Calculated properties

Ir(111)-(2×2)-O (fcc hollow, 1/4 ML), band of the skeletal bend at CH bonded to two C and Ru (mixed with the bend of CH bonded to two C and Ru; skeletal bend at Ru bonded to 10 C; the higher in wavenumber of 2 such; one mode per cell) at the reacting site after the step RuCp2 → C10H9Ru* + H* (RuCp2 dissociates at a C-H bond of a ring), simulation cell of 1.0 nm² / r2SCAN+rVV10 (remark: such values missed their lab check in r2SCAN+rVV10; the product may have lower forms) / harmonic wavenumber 822 cm-1